Computed values

## RhSn4 (space group Ccce), (110) facet, slab thickness = 8.3 Å
MS-PBEl results
remark: doubtful: it includes the strain energy of another functional's geometry
surface energy: 0.75 J/m2

## PtGeSb (space group P21/c), (001) facet, slab thickness = 11.7 Å
r²SCAN results
remark: doubtful: it includes the strain energy of another functional's geometry
surface energy: 0.95 J/m2

## Pt2Pd3Cu (space group P4/mmm), (110) facet, slab thickness = 5.8 Å
r²SCAN results
surface energy: 1.86 J/m2

## Rb2NiCl5 (space group I4mm), (100) facet, slab thickness = 14.1 Å
HSE06 results
surface energy: 0.11 J/m2

## BaScAuTe3 (space group P21/m), (110) facet, slab thickness = 11.5 Å
rev-vdW-DF2 results
remark: doubtful: it includes the strain energy of another functional's geometry
surface energy: 0.50 J/m2

## Mg2ZrTi (space group P4mm), (110) surface, 10.5 Å film
r2SCAN+D3(BJ) results
surface energy: 1.62 J/m2

## alpha-cristobalite SiO2 (space group P41212), (001) surface, 5.3 Å film
PET-OMat-S (machine-learned potential) results
surface energy: 1.91 J/m2
measured: SiO2 (amorphous): mean surface energy = 0.27 J/m² (surface enthalpy)

## trinickel phosphide (space group Cmcm), (001) facet, slab thickness = 16.4 Å
LDA results
remark: doubtful: it includes the strain energy of another functional's geometry
surface energy: 2.41 J/m2

## CoNi2 (space group C2/c), (100) facet, slab thickness = 8.0 Å
MEAM (force field) results
surface energy: 1.65 J/m2

## Zn2Cr3O8 (space group C2/m), (100) facet, slab thickness = 14.2 Å
HSE06 results
remark: doubtful: it includes the strain energy of another functional's geometry
surface energy: 0.37 J/m2

## URh2Ge2 (space group P4/nmm), (100) facet, slab thickness = 4.1 Å
PET-OMat-S (machine-learned potential) results
remark: not the ground state
surface energy: 1.05 J/m2

## TiTaNbIr (space group F-43m), (110) facet, slab thickness = 13.4 Å
PBEsol results
surface energy: 2.65 J/m2

## ScAlGe (space group P4/nmm), (100) facet, slab thickness = 15.4 Å
r²SCAN results
surface energy: 1.23 J/m2

## Sc2Ni3Zn (space group P63/mmc), (10-10) facet, slab thickness = 4.3 Å
optB88-vdW results
remark: doubtful: it includes the strain energy of another functional's geometry
surface energy: 2.06 J/m2

## MgTi2Ga2 (space group P4/mbm), (100) surface, 10.4 Å film
r²SCAN results
surface energy: 1.92 J/m2

## La3IrAu (space group Cmcm), (110) facet, slab thickness = 11.9 Å
HSEsol results
remark: doubtful: it includes the strain energy of another functional's geometry
surface energy: 0.99 J/m2

## Fe2Pd8Al (space group C2/m), (100) facet, slab thickness = 13.2 Å
EAM (force field) results
surface energy: 1.86 J/m2

## TaIr (space group I41/amd), (101) surface, 10.6 Å film
LDA results
remark: doubtful: it includes the strain energy of another functional's geometry
surface energy: 3.46 J/m2

## LaIrAl (space group P-62m), (10-10) facet, slab thickness = 18.3 Å
vdW-DF-C09 results
remark: doubtful: it includes the strain energy of another functional's geometry
surface energy: 1.60 J/m2

## TiSi3C4 (space group Cm), (010) facet, slab thickness = 7.8 Å
r²SCAN results
surface energy: 2.27 J/m2

## NiTi (space group Pnma), (001) surface, 10.1 Å film
HSEsol results
remark: doubtful: it includes the strain energy of another functional's geometry
surface energy: 2.44 J/m2

## SrCuTaS4 (space group P21/m), (110) surface, 9.2 Å film
BLYP+U results
remark: doubtful: it includes the strain energy of another functional's geometry
surface energy: 0.21 J/m2

## Cu3Au-type TaIr3, (311) facet, slab thickness = 3.5 Å
MS-PBEl results
remark: doubtful: it includes the strain energy of another functional's geometry
surface energy: 3.50 J/m2

## RbLiZnO2 (space group I-4m2), (100) facet, slab thickness = 5.2 Å
SevenNet-l3i5 (machine-learned potential) results
surface energy: 0.67 J/m2

## PtPd2Te6 (space group R-3), (11-20) facet, slab thickness = 10.5 Å
HISS results
remark: doubtful: it includes the strain energy of another functional's geometry
surface energy: 0.31 J/m2

## LaBiO2Te (space group I4mm), (100) surface, 8.1 Å film
HSE06 results
surface energy: 0.69 J/m2

## Nb4V2C3 (space group P31m), (10-10) facet, slab thickness = 4.6 Å
MACE-MPA-0 (machine-learned potential) results
surface energy: 2.77 J/m2

## Ni2Si (space group P4/nmm), (100) surface, 5.1 Å film
r²SCAN results
surface energy: 2.06 J/m2

## GdLa2O3 (space group P-3m1), (10-10) surface, 12.2 Å film
HSEsol results
remark: doubtful: it includes the strain energy of another functional's geometry
surface energy: 1.19 J/m2

## Sr2Ni3 (space group P-3m1), (10-10) facet, slab thickness = 14.0 Å
PBEsol results
surface energy: 1.21 J/m2

## Y3Cu2 (space group Cmmm), (100) facet, slab thickness = 8.9 Å
r²SCAN results
surface energy: 1.20 J/m2

## RbAgC2 (space group P4/mmm), (110) facet, slab thickness = 18.9 Å
PET-OMat-S (machine-learned potential) results
surface energy: 0.09 J/m2